{"compound": "Fe2CoPd", "space_group": "P4/mmm", "system": "(001) plane strained biaxially by -3%", "method": "DFT (PBE)", "electronic density of states near the Fermi level (within about 0.2 eV) [states/eV per atom]": 0.863, "Fermi velocity averaged over the Fermi surface [10⁵ m/s]": 3.120, "spin polarization around the Fermi energy [%]": -62.45, "maximum local spin moment [μ_B]": 2.840, "strain-induced change in total energy [meV per atom]": 14.32, "average in-plane stress (tensile positive) [GPa]": -5.618}
{"compound": "B1 silver monochloride", "system": "(110) plane strained biaxially by -3%", "expt.": "unstrained AgCl (face centered cubic, Fm-3m): density 5.56 g/cm³", "method": "DFT (PBE)", "D_calc [g/cm³]": 5.481, "⟨d_NN⟩ [angstrom]": 2.719, "minimum distance from Ag to its nearest neighbors [angstrom]": 2.719, "d_max from Ag to its first coordination shell [angstrom]": 2.830, "strain perpendicular to the (110) plane [%]": 4.795}
{"compound": "Ba3Sn2O7", "space_group": "Fmmm", "system": "on the lattice of Sr3Sn2O7", "method": "DFT (r2SCAN)", "⟨d_NN⟩ [angstrom]": 2.161, "Ba-site bond distance averaged over the first neighbor shell [angstrom]": 2.784}
{"compound": "Dy2MnRu", "space_group": "P3c1", "method": "DFT (PBE)", "V/N [A^3/atom]": 22.1}